First-principles data

Ga6AlAsSb6 (R3m) | r2SCAN meta-GGA | average DOS within approximately ±0.4 eV of the Fermi level: 0.041 states/eV per atom
Rh$_5$AgSe$_8$ (I$\bar{4}$m2) | rev-vdW-DF2 | average DOS within approximately ±0.4 eV of the Fermi level: 0.553 states/eV per atom
Ti$_8$C$_3$P$_2$N$_3$ (P$\bar{3}$m1) | vdW-DF-cx | average DOS within approximately ±0.4 eV of the Fermi level: 0.342 states/eV per atom
Ag2Cu (P4/nmm) | HSE06 hybrid DFT | average DOS within approximately ±0.4 eV of the Fermi level: 0.242 states/eV per atom